First-principles data

We ran MS-PBEl on a nitrogen dopant on an oxygen site (next to 3 Mg and 1 Zn) in MgZnO₂ [Pmc2₁] (on 1 of 16 sublattice sites) and found that its M_tot per cell is 1 μB and its maximum site-projected spin moment is 0.495 μB. We ran WC on a titanium dopant on a lanthanum site in orthorhombic perovskite LaGaO₃ (on 1 of 8 sublattice sites) and found that its M_tot per cell is 1 μB and its maximum site-projected spin moment is 0.934 μB. We ran DD-r2SCANH on Ca substituting for Ni in 2H-BaNiO3 [P63/mmc] (1 in 6) and found that its M_tot per cell is 2 μB and its maximum site-projected spin moment is 0.244 μB. When a silver dopant on a cadmium site in NiCdF₆ [R3̄] (on 1 of 4 sublattice sites) is calculated with BLYP, the M_tot per cell is 1 μB and the maximum site-projected spin moment is 0.460 μB. We ran TASK on a chromium dopant on a scandium site (site 3 of 3) in B-type Sc₂O₃ (on 1 of 12 sublattice sites) and found that its M_tot per cell is 3 μB and its maximum site-projected spin moment is 3.035 μB. We ran DFT-LDA on a neutral missing gallium atom (site 1 of 2) in Ga₃AlB₄N₈ [Cm] (32-site supercell) and found that its M_tot per cell is 1.003 μB and its maximum site-projected spin moment is 0.332 μB. When a germanium dopant on a sulfur site in wurtzite CdS (on 1 of 24 sublattice sites) is calculated with DFT-LDA, the M_tot per cell is 2 μB and the maximum site-projected spin moment is 1.040 μB. We ran DFT (PBEsol) on Zn substituting for B in Ba2SrB2O6 [R-3m] (1 in 8) and found that its M_tot per cell is 0.999 μB and its maximum site-projected spin moment is 0.164 μB.